Simulation summary

compound  case  method  remark  energy of mixing from GaSe and GaTe as such sheets [meV/atom]
Ga6Te5Se  sheet  PBE+D3(BJ)  doubtful: it includes the strain energy of another functional's geometry  4.646